compound	system	theory	remark	E_vac(P+ face) − E_vac(P− face) [eV]
isolated slab with 4 metal-atom layers built from bulk ferroelectric Pca21 Hf0.5Zr0.5O2 in the (101) orientation	polarization along the c axis, alternating Hf/Zr layers, bare surfaces	HSE06 on r²SCAN+rVV10 geometries	not checked against measurements; it may have no barrier to the lower form; only metastable	-1.00
isolated slab with 5 metal-atom layers built from bulk ferroelectric Pca21 ZrO2 in the (111) orientation	[001] polar axis, nitrogen replacing surface oxygen, 1 × (2 N for 3 O) per face per 46 Å²	r²SCAN on r²SCAN+rVV10 geometries	not checked against measurements	-1.06
isolated slab with 6 metal-atom layers built from bulk ferroelectric Pca21 HfO2 in the (001) orientation	polar direction [001], H2O taken up on top and bottom (1 each per 26 Å² cell), faces identified by the polarization of the freshly cut slab	LDA on r²SCAN+rVV10 geometries	not checked against measurements; the film left that phase as it relaxed, and what it became depends on the search; sensitive to the arrangement of H	-0.46
freestanding (0001)-oriented film of wurtzite AlN (P63mc, 2 cation layers thick)	2×2 periodicity, ion pairs adsorbed at 3 per 33 Å², OH⁻ on the positive side and H⁺ on the negative side	r²SCAN on r²SCAN+rVV10 geometries	not checked against measurements; it may have no barrier to the lower form; sensitive to the arrangement of H; only metastable	2.14